First-principles data

D022 MoNi₃ [I4/mmm, No. 139] by DFT (r2SCAN) (remark: metallic, and in good metals electrons carry most of the heat) -> κel at 300 K from the Wiedemann–Franz relation 37 W/(m K), ratio of bulk to shear moduli (K/G) 2.51, vl 6.33 km s⁻¹, shear wave velocity 3.23 km s⁻¹, average speed of sound 3.62 km s⁻¹, Debye temperature (ΘD) 477 K, theoretical minimum κL 1.4 W/(m K)
Ba2PtGaN [P21/m] by r2SCAN+rVV10 -> Ba 5d PDOS at EF (states/eV/Ba atom) 0.22, Pt 5d PDOS at EF (states/eV/Pt atom) 0.12, Ga 4s PDOS at EF (states/eV/Ga atom) 0.031, Ga 4p PDOS at EF (states/eV/Ga atom) 0.34, N 2p PDOS at EF (states/eV/N atom) 0.087